Computed values

crystal & symmetry & method & remark & top optical phonon [cm-1] \\
\hline
ZnCuPtHf & F-43m & GAM & without LO-TO splitting & 184 \\